Simulation summary

DFT-PBEsol gives a (10$\bar{1}$1)-oriented surface of Ni$_3$Pd$_2$ in R$\bar{3}$m (6.8 Å slab) a density of states N(E) averaged over approximately E$_F$ ± 0.2 eV of 1.726 states/eV per atom, a spin polarization near the Fermi level of -60.88 % and a largest local magnetic moment (spin contribution) of 0.817 μB.
DFT-r2SCAN predicts that BiSc$_2$Se in R3m has a density of states N(E) averaged over approximately E$_F$ ± 0.2 eV of 0.604 states/eV per atom and a ⟨v$_F$⟩ of 3.190 10⁵ m/s.
HSE12 predicts that the (001) surface of Zr3CoGe2 in Pnma (15.6 Å film) has a density of states N(E) averaged over approximately E$_F$ ± 0.2 eV of 0.458 states/eV per atom.
DFT-HSE06 gives TaGeSb in P4/nmm a density of states N(E) averaged over approximately E$_F$ ± 0.2 eV of 0.236 states/eV per atom.
vdW-DF-cx gives a free-standing 2D crystal of TiTe$_2$ in P6$_3$mc (thickness of 2 layers) a density of states N(E) averaged over approximately E$_F$ ± 0.2 eV of 0.487 states/eV per atom.
r2SCAN+SOC predicts that a (001)-oriented surface of Pt$_5$RhTa$_6$ in Immm (11.8 Å slab) has a density of states N(E) averaged over approximately E$_F$ ± 0.2 eV of 0.807 states/eV per atom.
DFT-HSE06 gives a thin film exposing the (001) face of ZrSc$_2$N$_3$ (thickness ≈ 10 Å, indexed as {110} in the underlying cubic cell) a density of states N(E) averaged over approximately E$_F$ ± 0.2 eV of 0.252 states/eV per atom.
DFT-r2SCAN predicts that AlNiRuMn in F$\bar{4}$3m has a density of states N(E) averaged over approximately E$_F$ ± 0.2 eV of 0.395 states/eV per atom, a ⟨v$_F$⟩ of 1.972 10⁵ m/s, a spin polarization near the Fermi level of 76.43 % and a largest local magnetic moment (spin contribution) of 3.484 μB.
DFT (LDA) gives a (110)-oriented surface of SnNiNb in F$\bar{4}$3m (8.4 Å slab) (remark: doubtful) a density of states N(E) averaged over approximately E$_F$ ± 0.2 eV of 0.598 states/eV per atom.
WC gives a (110) film of Ir2Co (about 9 Å thick ({100} on the underlying cubic axes), with Rh for the outermost Co) a density of states N(E) averaged over approximately E$_F$ ± 0.2 eV of 1.276 states/eV per atom, a spin polarization near the Fermi level of -3.13 % and a largest local magnetic moment (spin contribution) of 1.004 μB.
vdW-DF3-opt2 predicts that a thin film exposing the (100) face of CuPd$_2$Hf (~8 Å thick ({110} of the parent tetragonal lattice), outermost Cu replaced by Au) has a density of states N(E) averaged over approximately E$_F$ ± 0.2 eV of 0.757 states/eV per atom.
DFT-HSE06 gives a (0001)-oriented surface of CuPd$_3$ in P6$_3$/mmc (4.4 Å slab) (remark: doubtful) a density of states N(E) averaged over approximately E$_F$ ± 0.2 eV of 0.813 states/eV per atom.
DFT-HSE06 gives a thin film exposing the (001) face of Sn$_2$Pd$_8$Pt (thickness t ≈ 12 Å (ordered-cell indices), Au substitution at the outermost Pd sites) (remark: doubtful) a density of states N(E) averaged over approximately E$_F$ ± 0.2 eV of 0.434 states/eV per atom.
HSE12 predicts that a (110)-oriented surface of Rh$_4$Mo in I4/m (8.5 Å slab) has a density of states N(E) averaged over approximately E$_F$ ± 0.2 eV of 0.668 states/eV per atom.
DFT (LDA) predicts that a (100)-oriented surface of RhIr$_2$Cr in I4/mmm (5.7 Å slab) has a density of states N(E) averaged over approximately E$_F$ ± 0.2 eV of 1.360 states/eV per atom, a spin polarization near the Fermi level of 9.06 % and a largest local magnetic moment (spin contribution) of 2.547 μB.
DFT-PBEsol predicts that a (001)-oriented surface of ordered CoSn$_{0.5}$Ge$_{0.5}$ in P2$_1$/c (10.7 Å slab) has a density of states N(E) averaged over approximately E$_F$ ± 0.2 eV of 0.860 states/eV per atom, a spin polarization near the Fermi level of -20.99 % and a largest local magnetic moment (spin contribution) of 1.076 μB.
DFT-PBEsol predicts that a (100)-oriented surface of NiIr$_2$O$_6$ in P4$_2$/mnm (4.4 Å slab) has a density of states N(E) averaged over approximately E$_F$ ± 0.2 eV of 0.603 states/eV per atom, a spin polarization near the Fermi level of -28.35 % and a largest local magnetic moment (spin contribution) of 0.266 μB.
DFT (LDA) gives a (11$\bar{2}$0)-oriented surface of La$_2$AsTe in R$\bar{3}$m (11.0 Å slab) a density of states N(E) averaged over approximately E$_F$ ± 0.2 eV of 0.518 states/eV per atom.
DFT (LDA) predicts that a (10$\bar{1}$0)-oriented surface of Zn$_3$Au$_4$Y in R$\bar{3}$m (3.8 Å slab) (remark: doubtful) has a density of states N(E) averaged over approximately E$_F$ ± 0.2 eV of 0.448 states/eV per atom.
MGGAC gives Mo$_4$Ti in R$\bar{3}$m a density of states N(E) averaged over approximately E$_F$ ± 0.2 eV of 0.504 states/eV per atom.
DFT (LDA) predicts that a (100)-oriented surface of Ag$_8$Sb in I4/mmm (8.7 Å slab) has a density of states N(E) averaged over approximately E$_F$ ± 0.2 eV of 0.274 states/eV per atom.
DFT-PBEsol gives a (100)-oriented surface of CoHfSi in I4/mmm (5.5 Å slab) a density of states N(E) averaged over approximately E$_F$ ± 0.2 eV of 0.829 states/eV per atom.
DFT-r2SCAN gives the (11-20) surface of Sc3Zn2Ga in P-3m1 (9.3 Å film) a density of states N(E) averaged over approximately E$_F$ ± 0.2 eV of 0.945 states/eV per atom.
BEEF-vdW gives a (100) film of RhPd4Ni4 (about 8 Å thick (on the ordered crystal's own axes), with Co for the outermost Ni) (remark: doubtful: the average over energy may be far from the value at the Fermi level itself, and can even change the other way) a density of states N(E) averaged over approximately E$_F$ ± 0.2 eV of 1.195 states/eV per atom.